First-principles data

Formula & Space group & Case & Functional & Mean outward shift of the defect site's first shell of neighbours [Å] & Largest shift of a host atom [Å] \\
\hline
In$_6$P$_3$As$_2$Sb & P$\bar{4}$m2, #115 & neutral point defect In$_\text{As}$, 24-atom cell & GGA-PBEsol & 0.121 & 0.136 \\